DFT results

[DFT-r2SCAN] Na2ZnH4 (Fddd): compression modulus = 25 GPa
[DFT-r2SCAN] Cd3Pt4Cs2 (Ibam): average volume per atom = 27.5 Å³/atom